DFT results

Compound; Space group; Method; Remark; Result
C11H11ClFeSi; Cc, #9; r2SCAN+rVV10; -; "electrons per atom (filled shells, Cl 3p) 5.4; band centre from the valence band top (filled shells, Cl 3p) -3.89 eV"
Zr2FeIr9; P4/mmm; r2SCAN; -; "states at Fermi level with spin-orbit coupling 0.73 per eV per atom; cohesive energy with spin-orbit coupling 6.65 eV/atom"
NaCa2NpO6; R3, #146; r2SCAN; -; volume 14.4 Å³ per atom
BaAg6Ga2; P4/mmm, #123; r2SCAN; -; "reflectance (450 nm) 65 %; reflectance (550 nm) 70 %; reflectance (633 nm) 69 %; reflectance (650 nm) 69 %"
Pt3In2Bi; Cmcm, #63; r2SCAN; -; states at Fermi level with spin-orbit coupling 0.42 per eV per atom
Ba3P2; P-3m1; r2SCAN+rVV10; -; "mean Bader basin volume (Ba) 29.8 Å³; mean Bader basin volume (P) 43.3 Å³"
Mg6Sn2Ge; P-3m1, #164; r2SCAN; -; "mean Bader basin volume (Mg) 7.9 Å³; mean Bader basin volume (Sn) 59.1 Å³; mean Bader basin volume (Ge) 53.5 Å³"
Ca2Pd2Ga3; C2/m; r2SCAN; metallic, and in good metals electrons carry most of the heat; "bulk over shear modulus 2.09; longitudinal sound speed 4.38 km/s; transverse sound speed 2.37 km/s; mean sound speed 2.65 km/s; Debye temperature 290 K; minimum lattice thermal conductivity 0.69 W/(m K)"
Y3VB7; Cmcm, #63; r2SCAN; -; "mean Bader charge (Y) 1.64 e; mean Bader charge (V) 1.16 e; mean Bader charge (B) -0.87 e"
Ca4Au3Al; Pmm2, #25; r2SCAN; -; "reflectance (450 nm) 44 %; reflectance (550 nm) 55 %; reflectance (633 nm) 66 %; reflectance (650 nm) 67 %"
Ni6AlB2; Immm, #71; r2SCAN; -; "interband ε2 (3 eV) 9.1; interband ε2 (5 eV) 7.6"
K2LiGeBr5; Cmc21; r2SCAN+rVV10; -; "hole mass (along a) 0.80 m_e; hole mass (along b) 1.3 m_e; hole mass (along c) 1.4 m_e"